{"formula": "fluorite-type AuIn2", "experiment": "formation enthalpy -18 kcal/mol (298.15 K)", "xc": "r2SCAN+D4", "enthalpy of formation [eV atom⁻¹]": -0.30}
{"formula": "Ba4Ga4SnSe12", "sg": "P-421c", "xc": "DFT (LDA)", "enthalpy of formation [eV atom⁻¹]": -1.18}